Crystal & Space group & System & Method & Remark & Result \\
\hline
AlN(10-10), with one NH2 on each top Al and one H on each top N & - & band of the antisymmetric Al-N stretch of NH bonded to three Al (9 modes per cell), 0.9 nm² cell & PBEsol & not checked against measurements; rough, from few k-points & infrared intensity (per cell, summed over both in-plane directions) 3200 km/mol \\
gaseous CoH(CO) & - & name: carbonylhydridocobalt & binary-encounter-Bethe (BEB) theory on G0W0 levels//ωB97X-D3(BJ) & not checked against measurements & electron-impact ionization rate coefficient (Maxwellian electrons, kT = 2 eV) 3.2e-16 m³/s; electron-impact ionization rate coefficient (Maxwellian electrons, kT = 3 eV) 2.2e-15 m³/s; electron-impact ionization rate coefficient (Maxwellian electrons, kT = 5 eV) 1.2e-14 m³/s; electron-impact ionization rate coefficient (Maxwellian electrons, kT = 10 eV) 5.4e-14 m³/s \\
α-AlF$_{3}$(01-12), 5c site & - & ligand transfer F* + Sn(acac)2 → acac* + SnF(acac), which hands acac to a top Al atom (originally bonded to 5 F), 1.92 nm² supercell & HSE06-D3(BJ)//r2SCAN+rVV10 & r2SCAN+rVV10 missed its lab check on barriers; a higher saddle may lie on the way; a lower path may exist; a more strongly bound state lies off this path; the saddle covers only a later part of the step; the saddle may be that of another motion & overall barrier (largest rise from any state to a later one, desorption included) 1.00 eV \\
IrAl & Pm-3m, #221 & vacancy-mediated Hf diffusion, starting from Hf_Ir + V_Ir, lowest-energy pair with Hf moved to the Al site & PBEsol on r2SCAN geometries & not checked against measurements; may not be converged with the cell's size; the host rearranges differently round the pair and the lone vacancy & solute-vacancy binding energy (positive if they attract) 0.44 eV \\
clean Cu(111) & - & C atom (bonded to H, 2 C and Sc, and to Cu of the surface) of intact adsorbed ScCp3, surface concentration Γ = 1.14 nm⁻² & PBEsol ΔSCF on r2SCAN+rVV10 geometries & not checked against measurements; partly dissociated, with a bond stretched by over 18% & core-level C 1s binding-energy shift (relative to C bonded to H, 2 C and Sc in gaseous ScCp3, after adding the adsorbate-free surface's work function) -0.58 eV \\
Ge(111) with every top Ge atom bearing a single F & - & etch step (*Ge)3GeF + Cl2(g) → (*Ge)2GeClF + *GeCl (Cl2 breaking the Ge-Ge back bond), 1.25 nm² supercell & RPBE//r2SCAN+rVV10 & not checked against measurements; a ligand bridges two atoms, which the equation doesn't show; other bonds change too & reaction energy (from the separated reactants to the product) -0.40 eV \\
gas-phase ligand exchange Ru(CH3)Cp(CO)2 + AlCl3 → Ru(CH3)Cl(CO)2 + AlCpCl2 & - & - & PBE0-D3(BJ)//ωB97X-D3(BJ) & not checked against measurements & reaction enthalpy at 298 K 155.4 kJ/mol \\
hydroxylated hexagonal La$_{2}$O$_{3}$(0001) (10.0 OH nm⁻²) & - & reaction O-La(C5H5)2* + H2O → O-La(C5H5)(OH)* + CpH (co-reactant's ligand exchange; following O-H* + LaCp3 → O-La(C5H5)2* + CpH; the grafted La is bonded to one O and two OH of the surface), 1.20 nm² supercell & transition-state theory on r2SCAN+rVV10 & this method missed its lab check on barriers; the barrier may be largely the molecule's release from another site; the products lie above the transition state; the reference surface relaxed to a lower form; the surface rearranged as it relaxed & log10 of the rate of crossing the barrier in s⁻¹ (from the gas at 1 Torr, per free site, 200 °C) 3.9; log10 of the rate of crossing the barrier in s⁻¹ (from the gas at 1 Torr, per free site, 300 °C) 3.7; log10 of the rate of crossing the barrier in s⁻¹ (from the gas at 1 Torr, per free site, 400 °C) 3.5; log10 of the rate constant of crossing the barrier in s⁻¹ (from the adsorbed state, 100 °C) 2.5; log10 of the rate constant of crossing the barrier in s⁻¹ (from the adsorbed state, 200 °C) 4.9; log10 of the rate constant of crossing the barrier in s⁻¹ (from the adsorbed state, 300 °C) 6.4 \\
H-decorated S_Si near the (001) Si–Si$_{3}$N$_{4}$ interface & - & 3.3 angstroms inside the silicon from interface 1 & HSE06 & one site in one model; includes a wider rearrangement of the stack; not checked against measurements & binding energy (positive if bound) relative to a free H atom (charge 0 before and after) 3.01 eV; binding energy (positive if bound) relative to a free H atom (Fermi level at the CBM of Si) 3.24 eV \\
Al-substituted polar orthorhombic HfO$_{2}$ with Al on 12.5% of cation sites and 3.12% of the O sites vacant to compensate it & - & polar-phase (001) in-plane lattice, ε$_{∥}$ = -2%, this phase in its lowest-energy epitaxial orientation, single quasirandom Hf$_{28}$Al$_{4}$O$_{62}$ supercell & r2SCAN+rVV10 & not checked against measurements & shortest edge of the pseudocubic cell 4.874 Å; middle edge of the pseudocubic cell 5.143 Å; longest edge of the pseudocubic cell 5.279 Å \\
NH$_{2}$/Ni(100), clean surface & - & molecularly adsorbed at 1.04 per nm² & rev-vdW-DF2 & - & shortest bond from adsorbate N to surface Ni 1.90 Å \\
cubic scandium(III) oxide & Ia-3, #206 & interstitial Pt (Pt$_\text{i}$) & r2SCAN with HSE06 band edges & a further charge may be stable; a lower state may be missing & highest stable charge 4 e \\
H$_{3}$O⁺-assisted Ge–O cleavage by aqueous HF in Ge(OH)F$_{2}$-OSiH$_{3}$ (a cluster model of oxidized SiGe) & - & 1 M pre-complexed etchant, +3 explicit H2O, associative route & r2SCAN-D4/SMD//B3LYP-D4 & this method missed its lab check & Gibbs energy of the reactant complex relative to the separated reactants (25 °C) 27.2 kJ/mol; Gibbs energy of the first intermediate relative to the separated reactants (adduct, 25 °C) 0.0 kJ/mol; Gibbs energy of the second transition state relative to the separated reactants (Ge-O forms and H transfer, 25 °C) 19.4 kJ/mol; Gibbs energy of the second intermediate relative to the separated reactants (adduct, 25 °C) -17.9 kJ/mol; Gibbs energy of the third intermediate relative to the separated reactants (adduct, 25 °C) -8.0 kJ/mol; Gibbs energy of the fourth transition state relative to the separated reactants (Ge-O breaks, 25 °C) 25.4 kJ/mol \\
orthorhombic antimony(III) selenide & - & Be substituting for Sb (Be$_\text{Sb}$), 4c Wyckoff site, 6 Se neighbors at an average of 2.95 Å, chemical potentials referenced to the elemental phases (Δμ$_{i}$ = 0) & HSE06 & not checked against measurements & formation energy with Fermi level in mid gap -0.33 eV; most stable charge with Fermi level in mid gap -1 e; formation energy with Fermi level at valence band top (charge +1) -0.77 eV; formation energy with Fermi level at valence band top (charge -1) 0.39 eV \\
Ga on Si's site near the interface of SiO2 on the polar faces of GaN & - & 2.0 Å into the amorphous SiO2 from interface 1, the Ga face, (0001), of GaN against SiO2, at a site bonded to 4 O & HISS & one site in one model; shallow levels aren't counted & stable charge with the Fermi level at the VBM of GaN 1 e; stable charge with the Fermi level at the CBM of GaN -1 e \\
clean Mo(110) & - & O atom (in Cl3OW; bonded to W, and to Mo of the surface) of reacted WOCl4 (split into Cl3OW (on Mo) and Cl (on Mo)), surface concentration Γ = 0.89 nm⁻² & r2SCAN on r2SCAN+rVV10 geometries & other products may be lower & Bader charge of O (ground state) -1.01 e; Bader charge of O (with the core hole, counting its charge) -0.70 e; adsorbate's gain of Bader electrons with the core hole (which overstates the charge transfer) 0.87 \\